Computed values

- La₃Pd₂Zn₂Si₄ [Immm, #71]: r²SCAN volume 20.5 A^3/atom
- La₆CO₅ [C2/m, #12]: r²SCAN volume 17.7 A^3/atom
- AlCrSe₃ [Pnma, #62]: r²SCAN volume 23.9 A^3/atom
- K₃PbCe₃S₈ [R3̄m, #166]: r²SCAN+rVV10 volume 28.6 A^3/atom
- CeAuSi [P-6m2]: r²SCAN volume 22.7 A^3/atom
- Ti₆Sn₂As [P6̄2m, #189]: r²SCAN volume 17.9 A^3/atom
- RbCoFe2Br8 [P1]: r²SCAN+U+rVV10 volume 30.9 A^3/atom
- C2H4N5NaO6 [C2/c]: r²SCAN+rVV10 volume 10.7 A^3/atom